SevenNet-l3i5 (machine-learned potential) predicts that cubic Co1 Ir7 in Fm-3m has a polycrystalline P-wave velocity of 4.890 km/s, a vt (polycrystal) of 2.442 km/s and a Debye temperature derived from elastic moduli of 337.1 K. HSE06+BSE gives monoclinic C5H5FBrN in P21/m (at a pressure of 6 GPa) a binding energy of the lowest Q = 0 exciton of 0.613 eV and a RI at 589 nm (incl. excitons) of 2.207. r2SCAN+rVV10 predicts that triclinic S1 Se2 in P1 (-3.6% (001) biaxial strain, out-of-plane dimension fixed) has a computed energy band gap of 1.24 eV. r²SCAN gives rhombohedral La1 Mg2 O6 Ta1 in R-3 (at a pressure of 7.5 GPa) an E_onset (α = 10 μm⁻¹) of 5.072 eV, a 589 nm reflectivity of 12.04 %, a n(589 nm) of 2.063, a 589 nm extinction coefficient of 0.000, a n(193 nm) of 2.213 and a 193 nm extinction coefficient of 0.973. GGA-PBEsol gives rhombohedral Br3 In1 K1 in R-3 an E_f of -1.29 eV atom⁻¹. r²SCAN predicts that trigonal Br6 K1 V2 in P-31m (spin-restricted) has a lattice parameter a of 6.269 Å, a lattice parameter c of 7.933 Å, a ρ_calc of 3.815 g/cm^3 and an average nearest-neighbor distance ⟨dNN⟩ of 2.627 Å. SevenNet-l3i5 (machine-learned potential) predicts that hexagonal Ni5 Ta1 in P-62m has an elastic stiffness constant C44 of 50.81 GPa, a Poisson's ratio from the Hill-averaged bulk and shear moduli of 0.371, a polycrystalline P-wave velocity of 4.941 km/s, a vt (polycrystal) of 2.235 km/s and a Debye temperature derived from elastic moduli of 329.9 K. SevenNet-0 (machine-learned potential) gives VNi in R-3m a V/N of 12.0 Å³/atom. MACE-MPA-0+D3(BJ) (machine-learned potential) predicts that γ-SeO2 in Pmc21 (applied [001]–[100] shear of +3.6%) has a strain energy Es of 0.485 meV atom⁻¹ and a σ_shear of 0.317 GPa. GW (G0W0@HSE06) gives rhombohedral F6 Li1 Os1 in R-3 a computed energy band gap of 6.22 eV. r2SCAN+rVV10 predicts that orthorhombic Ge1 Se2 Sn1 in Pmn21 (+1% uniaxial strain parallel to [100]) has a hole effective mass (harmonic mean over directions) of 0.272 m_e, a strain energy Es of 0.434 meV atom⁻¹ and an axial stress under uniaxial loading (tensile positive) of 0.519 GPa. r2SCAN+D3(BJ) gives H8As2ClF in F-43m a computed minimum direct energy gap of 5.184 eV.